First-principles data

At the r2SCAN level, a (100)-oriented SrBe2N2 surface (space group I4/mcm) (11.2 Å thick film) shows an ionisation energy of 4.86 eV. At the PBEsol level, Sn4GeC3 (space group Cm) shows a near-Fermi-level density of states (DOS, window half-width ≈ 0.4 eV) of 0.219 states/eV per atom. At the r2SCAN+SOC level, a (10-10)-oriented ZrNiGa surface (space group P-62m) (5.9 Å thick film) shows a vacuum work function of 3.78 eV. According to HSE06, a thin film exposing the (001) face of LaPdGe2 (roughly 9 Å in thickness, outermost La sites occupied by Y) has a calculated band-gap energy of 0.00 eV.